Simulation summary

| formula | theory | interface spacing [angstrom] |
|---|---|---|
| Zn(0001) on a Ti-terminated Ti2AlN(0001) substrate | r2SCAN+rVV10 | 2.26 |
| Na(110) on Li-ended LiAlO2(101) (γ-LiAlO2 structure) | r2SCAN+rVV10 | 1.27 |